DFT results

crystal, case, method, result
second intermediate in the aqueous cleavage of the Si-N bond of Si(NHSiH3)2(OH)-NHSiH3 (a cluster model of silicon nitride) by water (helped by F⁻), "3 further explicit waters, etchant at 1 mol/L, associative path; at this point: adduct", ωB97M-V/SMD//B3LYP-D4, Si-N Wiberg bond order (bond to the leaving group) 0.37; intrinsic atomic orbital charge on the central Si 1.75 e; intrinsic atomic orbital charge on the leaving N -0.95 e
fifth transition state in the aqueous cleavage of the Si-N bond of Si(NH2)2F-NHSiH3 (a cluster model of silicon nitride) by H2F3⁻, "3 further explicit waters, etchant at 1 mol/L, associative path; at this point: 2 H transfers", ωB97M-V/SMD//B3LYP-D4, Si-N Wiberg bond order (bond to the leaving group) 0.56; intrinsic atomic orbital charge on the central Si 1.83 e; intrinsic atomic orbital charge on the leaving N -1.09 e
second intermediate in the aqueous cleavage of the Si-N bond of Si(OH)3-N(SiH3)2 (a cluster model of silicon nitride) by HF with acetic acid, "3 further explicit waters, etchant at 1 mol/L, its parts already together, associative path; at this point: adduct", ωB97M-V/SMD//B3LYP-D4, Si-N Wiberg bond order (bond to the leaving group) 0.42; intrinsic atomic orbital charge on the central Si 1.88 e; intrinsic atomic orbital charge on the leaving N -1.10 e; Si-F Wiberg bond order (new bond) 0.48
fourth intermediate in the aqueous cleavage of the Si-N bond of Si(NH2)3-N(SiH3)2 (a cluster model of silicon nitride) by H3PO4, "3 further explicit waters, etchant at 1 mol/L, associative path; at this point: adduct", ωB97M-V/SMD//B3LYP-D4, Si-N Wiberg bond order (bond to the leaving group) 0.62; intrinsic atomic orbital charge on the central Si 1.72 e; intrinsic atomic orbital charge on the leaving N -1.32 e
TS1 for Si–N bond cleavage in Si(OH)3–NHSiF3 (silicon nitride cluster model) by OH⁻ in water, "3 further explicit waters, etchant at 1 mol/L, associative path; at this point: Si-O forms and H transfer", ωB97M-V/SMD//B3LYP-D4, Si-N Wiberg bond order (bond to the leaving group) 0.65; intrinsic atomic orbital charge on the central Si 1.86 e; intrinsic atomic orbital charge on the leaving N -1.23 e; Si-O Wiberg bond order (forming bond) 0.20
the second transition state in the aqueous cleavage of the Si-N bond of Si(OH)3-N(CH3)2 (a cluster model of SiCN) by water, "3 further explicit waters, in pure water, associative path; at this point: Si-N breaks and H transfer", ωB97M-V/SMD//B3LYP-D4, Si-N Wiberg bond order (bond to the leaving group) 0.15; intrinsic atomic orbital charge on the central Si 1.90 e; intrinsic atomic orbital charge on the leaving N -0.50 e
"first Si-N hydrolysis transition state (SiCN cluster model Si(NH2)3-N(CH3)SiH3, aqueous)", "3 further explicit waters, in pure water, associative path; at this point: Si-O forms", ωB97M-V/SMD//B3LYP-D4, Si-N Wiberg bond order (bond to the leaving group) 0.75; intrinsic atomic orbital charge on the central Si 1.73 e; intrinsic atomic orbital charge on the leaving N -1.02 e; Si-O Wiberg bond order (forming bond) 0.14
fourth transition state in the aqueous cleavage of the Si-N bond of Si(OSiH3)(NH2)2-NHSiH3 (a cluster model of silicon oxynitride) by water, "3 further explicit waters, in pure water, associative path; at this point: Si-N breaks", ωB97M-V/SMD//B3LYP-D4, Si-N Wiberg bond order (bond to the leaving group) 0.18; intrinsic atomic orbital charge on the central Si 1.78 e; intrinsic atomic orbital charge on the leaving N -0.97 e
intermediate 1 for H2SO4-assisted Si-N hydrolysis of SiF3-NHSiH3 (Si3N4 cluster model) in water, "3 further explicit waters, etchant at 1 mol/L, its parts already together, associative path; at this point: adduct", ωB97M-V/SMD//B3LYP-D4, Si-N Wiberg bond order (bond to the leaving group) 0.72; intrinsic atomic orbital charge on the central Si 1.99 e; intrinsic atomic orbital charge on the leaving N -1.17 e; Si-O Wiberg bond order (new bond) 0.58
fifth transition state in the aqueous cleavage of the Si-N bond of SiF3-NHSiH3 (a cluster model of silicon nitride) by water (helped by H2SO4), "3 further explicit waters, etchant at 1 mol/L, its parts already together, associative path; at this point: Si-O breaks and H transfer", ωB97M-V/SMD//B3LYP-D4, Si-N Wiberg bond order (bond to the leaving group) 0.47; intrinsic atomic orbital charge on the central Si 1.99 e; intrinsic atomic orbital charge on the leaving N -0.94 e
intermediate in the aqueous cleavage of the Si-N bond of Si(NH2)2(OH)-NH2 (a cluster model of silicon nitride) by water, "3 further explicit waters, in pure water, associative path; at this point: adduct", ωB97M-V/SMD//B3LYP-D4, Si-N Wiberg bond order (bond to the leaving group) 0.39; intrinsic atomic orbital charge on the central Si 1.76 e; intrinsic atomic orbital charge on the leaving N -0.77 e
sixth transition state in the aqueous cleavage of the Si-N bond of Si(NH2)3-NHSiH3 (a cluster model of silicon nitride) by water (helped by ethylenediamine), "3 further explicit waters, etchant at 1 mol/L, associative path; at this point: Si-N breaks", ωB97M-V/SMD//B3LYP-D4, Si-N Wiberg bond order (bond to the leaving group) 0.17; intrinsic atomic orbital charge on the central Si 1.73 e; intrinsic atomic orbital charge on the leaving N -0.99 e
first transition state in the aqueous cleavage of the Si-N bond of Si(NH2)3-NHSiH3 (a cluster model of silicon nitride) by H3PO4 with H3O⁺, "3 further explicit waters, etchant at 1 mol/L, its parts already together, associative path; at this point: Si-O forms", ωB97M-V/SMD//B3LYP-D4, Si-N Wiberg bond order (bond to the leaving group) 0.90; intrinsic atomic orbital charge on the central Si 1.78 e; intrinsic atomic orbital charge on the leaving N -1.16 e; Si-O Wiberg bond order (forming bond) 0.16
second intermediate in the aqueous cleavage of the Si-N bond of Si(NH2)F2-NH2 (a cluster model of silicon nitride) by acid hydrolysis with H3O⁺, "3 further explicit waters, etchant at 1 mol/L, associative path; at this point: adduct", ωB97M-V/SMD//B3LYP-D4, Si-N Wiberg bond order (bond to the leaving group) 0.43; intrinsic atomic orbital charge on the central Si 1.94 e; intrinsic atomic orbital charge on the leaving N -0.78 e; Si-O Wiberg bond order (new bond) 0.70
fourth transition state in the aqueous cleavage of the Si-N bond of Si(NH2)3-NHSiH3 (a cluster model of silicon nitride) by H3PO4, "3 further explicit waters, etchant at 1 mol/L, associative path; at this point: 2 H transfers", ωB97M-V/SMD//B3LYP-D4, Si-N Wiberg bond order (bond to the leaving group) 0.44; intrinsic atomic orbital charge on the central Si 1.74 e; intrinsic atomic orbital charge on the leaving N -0.93 e
"intermediate 2 of the aqueous Si(NH2)2(OH)-N(SiH3)2 + HF2⁻ reaction (silicon nitride cluster model, Si–N cleavage)", "3 further explicit waters, etchant at 1 mol/L, associative path; at this point: adduct", ωB97M-V/SMD//B3LYP-D4, Si-N Wiberg bond order (bond to the leaving group) 0.63; intrinsic atomic orbital charge on the central Si 1.78 e; intrinsic atomic orbital charge on the leaving N -1.34 e; Si-F Wiberg bond order (new bond) 0.48
third transition state of H2SO4 attack on the silicon nitride model cluster Si(NH2)2F-NHSiH3 in aqueous solution (Si–N cleavage pathway), "3 further explicit waters, etchant at 1 mol/L, its parts already together, associative path; at this point: H transfer", ωB97M-V/SMD//B3LYP-D4, Si-N Wiberg bond order (bond to the leaving group) 0.87; intrinsic atomic orbital charge on the central Si 1.86 e; intrinsic atomic orbital charge on the leaving N -1.17 e
second transition state in the aqueous cleavage of the Si-N bond of Si(NHSiH3)(NH2)2-NH2 (a cluster model of silicon nitride) by acid hydrolysis with H3O⁺, "3 further explicit waters, etchant at 1 mol/L, associative path; at this point: H transfer", ωB97M-V/SMD//B3LYP-D4, Si-N Wiberg bond order (bond to the leaving group) 0.41; intrinsic atomic orbital charge on the central Si 1.72 e; intrinsic atomic orbital charge on the leaving N -0.77 e
2nd intermediate in Si-N cleavage with HF2⁻(aq) as the etching species and the Si(CH3)2(NH2)-NHSiH3 cluster standing in for SiCN, "3 further explicit waters, etchant at 1 mol/L, associative path; at this point: adduct", ωB97M-V/SMD//B3LYP-D4, Si-N Wiberg bond order (bond to the leaving group) 0.60; intrinsic atomic orbital charge on the central Si 1.64 e; intrinsic atomic orbital charge on the leaving N -0.97 e; Si-F Wiberg bond order (new bond) 0.45
first transition structure for hydrolytic Si–N bond scission aided by H3PO4 in Si(NHSiH3)(OH)2-NHSiH3 (a molecular model of silicon nitride) in aqueous medium, "3 further explicit waters, etchant at 1 mol/L, associative path; at this point: Si-O forms", ωB97M-V/SMD//B3LYP-D4, Si-N Wiberg bond order (bond to the leaving group) 0.51; intrinsic atomic orbital charge on the central Si 1.81 e; intrinsic atomic orbital charge on the leaving N -0.95 e; Si-O Wiberg bond order (forming bond) 0.21
third transition state in the aqueous cleavage of the Si-N bond of SiH2(NH2)-NHSiH3 (a cluster model of hydrogen-rich nitride or polysilazane) by HF, "3 further explicit waters, etchant at 1 mol/L, associative path; at this point: Si-N breaks", ωB97M-V/SMD//B3LYP-D4, Si-N Wiberg bond order (bond to the leaving group) 0.20; intrinsic atomic orbital charge on the central Si 1.36 e; intrinsic atomic orbital charge on the leaving N -0.98 e
second intermediate in the aqueous cleavage of the Si-N bond of Si(NHSiH3)(OH)2-NHSiH3 (a cluster model of silicon nitride) by water, "3 further explicit waters, in pure water, associative path; at this point: adduct", ωB97M-V/SMD//B3LYP-D4, Si-N Wiberg bond order (bond to the leaving group) 0.36; intrinsic atomic orbital charge on the central Si 1.81 e; intrinsic atomic orbital charge on the leaving N -0.93 e
eighth transition state in the aqueous cleavage of the Si-N bond of Si(NH2)3-NHSi(NH2)3 (a cluster model of silicon nitride) by HF with H3O⁺, "3 further explicit waters, etchant at 1 mol/L, its parts already together, associative path; at this point: Si-N breaks", ωB97M-V/SMD//B3LYP-D4, Si-N Wiberg bond order (bond to the leaving group) 0.14; intrinsic atomic orbital charge on the central Si 1.82 e; intrinsic atomic orbital charge on the leaving N -1.00 e
the fourth transition state in the aqueous cleavage of the Si-N bond of SiF3-NHSiH3 (a cluster model of silicon nitride) by water (helped by H2PO4⁻), "3 further explicit waters, etchant at 1 mol/L, associative path; at this point: H transfer", ωB97M-V/SMD//B3LYP-D4, Si-N Wiberg bond order (bond to the leaving group) 0.44; intrinsic atomic orbital charge on the central Si 1.92 e; intrinsic atomic orbital charge on the leaving N -0.94 e
third transition state in the aqueous cleavage of the Si-N bond of Si(NH2)2F-NHSiH3 (a cluster model of silicon nitride) by acid hydrolysis with H3O⁺, "6 further explicit waters, etchant at 1 mol/L, associative path; at this point: 2 H transfers", ωB97M-V/SMD//B3LYP-D4, Si-N Wiberg bond order (bond to the leaving group) 0.80; intrinsic atomic orbital charge on the central Si 1.82 e; intrinsic atomic orbital charge on the leaving N -1.18 e
fifth transition state in the aqueous cleavage of the Si-N bond of Si(NH2)2F-N(SiH3)2 (a cluster model of silicon nitride) by water (helped by H3PO4), "3 further explicit waters, etchant at 1 mol/L, associative path; at this point: H transfer", ωB97M-V/SMD//B3LYP-D4, Si-N Wiberg bond order (bond to the leaving group) 0.61; intrinsic atomic orbital charge on the central Si 1.79 e; intrinsic atomic orbital charge on the leaving N -1.32 e
"intermediate 2 of the aqueous Si(NH2)3-NHSiH3 + H2PO4⁻ reaction (silicon nitride cluster model, Si–N cleavage)", "3 further explicit waters, etchant at 1 mol/L, associative path; at this point: adduct", ωB97M-V/SMD//B3LYP-D4, Si-N Wiberg bond order (bond to the leaving group) 0.42; intrinsic atomic orbital charge on the central Si 1.73 e; intrinsic atomic orbital charge on the leaving N -0.93 e; Si-O Wiberg bond order (new bond) 0.66
the second intermediate in the aqueous cleavage of the Si-N bond of Si(NH2)2(OH)-NHSiH3 (a cluster model of silicon nitride) by H3PO4 with H3O⁺, "3 further explicit waters, etchant at 1 mol/L, its parts already together, associative path; at this point: adduct", ωB97M-V/SMD//B3LYP-D4, Si-N Wiberg bond order (bond to the leaving group) 0.48; intrinsic atomic orbital charge on the central Si 1.83 e; intrinsic atomic orbital charge on the leaving N -0.93 e
fourth transition state in the aqueous cleavage of the Si-N bond of Si(NH2)2(OH)-NHSiH3 (a cluster model of silicon nitride) by HF with HCl, "3 further explicit waters, etchant at 1 mol/L, its parts already together, associative path; at this point: 2 H transfers", ωB97M-V/SMD//B3LYP-D4, Si-N Wiberg bond order (bond to the leaving group) 0.58; intrinsic atomic orbital charge on the central Si 1.80 e; intrinsic atomic orbital charge on the leaving N -1.12 e
the fifth transition state in the aqueous cleavage of the Si-N bond of Si(NHSiH3)(NH2)2-NHSiH3 (a cluster model of silicon nitride) by acid hydrolysis with H3O⁺, "3 further explicit waters, etchant at 1 mol/L, associative path; at this point: Si-N breaks", ωB97M-V/SMD//B3LYP-D4, Si-N Wiberg bond order (bond to the leaving group) 0.18; intrinsic atomic orbital charge on the central Si 1.78 e; intrinsic atomic orbital charge on the leaving N -0.98 e
third intermediate in the aqueous cleavage of the Si-N bond of SiF3-N(SiH3)2 (a cluster model of silicon nitride) by water (helped by H2SO4), "3 further explicit waters, etchant at 1 mol/L, its parts already together, associative path; at this point: adduct", ωB97M-V/SMD//B3LYP-D4, Si-N Wiberg bond order (bond to the leaving group) 0.47; intrinsic atomic orbital charge on the central Si 1.91 e; intrinsic atomic orbital charge on the leaving N -1.09 e
sixth transition state in the aqueous cleavage of the Si-N bond of Si(NH2)2(OH)-N(SiH3)2 (a cluster model of silicon nitride) by water (helped by H3PO4), "3 further explicit waters, etchant at 1 mol/L, associative path; at this point: Si-O forms", ωB97M-V/SMD//B3LYP-D4, Si-N Wiberg bond order (bond to the leaving group) 0.67; intrinsic atomic orbital charge on the central Si 1.77 e; intrinsic atomic orbital charge on the leaving N -1.33 e; Si-O Wiberg bond order (forming bond) 0.16